iridium indium nitride Ir3InN (space group Pm-3m)
functional: DFT-r2SCAN
magnetization M: 0.00 μ_B/atom

MgIr3Ge2 (space group Pnma), (001) surface
functional: RPBE
ΔE_H (RPBE): -0.63 eV
E_ads of OH (RPBE): -0.18 eV
DFT-RPBE adsorption energy of atomic hydrogen minus that of OH: -0.44 eV

zinc tin oxide ZnSn2O5 (space group Cmcm), start: r²SCAN
functional: GW (G0W0 from r2SCAN)
computed E_gap: 3.33 eV

cesium zinc telluride Cs2ZnTe2 (space group P42/mcm)
functional: r2SCAN+rVV10, at 300 K with vibrations
r2SCAN volume at 300 K including vibrational effects: 42.47 Å^3/atom